Calculations on ScNiCuSi2 (space group I-4m2) with r2SCAN yield a ρλ product along the least favorable axis of 14.5 ×10⁻¹⁶ Ω m².